First-principles data

| Crystal | Symmetry | System | Method | Result | measured |
|---|---|---|---|---|---|
| FeAl3 | P42/mnm | - | r²SCAN | formation energy -0.21 eV/atom | FeAl3 (C2/m): formation enthalpy = -27 kcal/mol (298 K) |
| quaternary Heusler TiFeCoAl | - | - | G0W0 from r²SCAN | calculated band gap by G0W0 0.56 eV | - |
| NiRu11O48 | #1 | - | r²SCAN+rVV10 | calculated band gap 1.21 eV | - |
| Na2MgSnTe4 | #121 | - | r²SCAN+rVV10 | volume 30.6 Å³/atom | - |
| lanthanum zinc titanate | #14 | - | r²SCAN | density 6.52 g/cm³; energy above competing phases 34 meV/atom; cohesive energy 6.34 eV/atom | - |
| Sr2PdTl3 | #8 | neutral missing Pd atom (VPd) | r²SCAN | change of the net moment by a vacancy 0.00 μB | - |
| PbYCuS3 | #62 | - | HSE06 | calculated band gap 2.53 eV | - |
| LiSc4O5 | I4/m | (001) surface | r²SCAN | adsorption energy of whole H2 in r2SCAN -0.08 eV | - |
| BaZn(CO3)2 | #146 | - | r²SCAN | formation energy -1.99 eV/atom | - |
| pyrochlore terbium titanate | - | - | HSE06 | volume 11.7 Å³/atom | - |
| La3Au7Ge4 | C2/m | (001) surface | r²SCAN | surface energy 0.78 J/m2 | - |
| AlTa2O6 | #136 | - | r²SCAN | bulk modulus 259 GPa | - |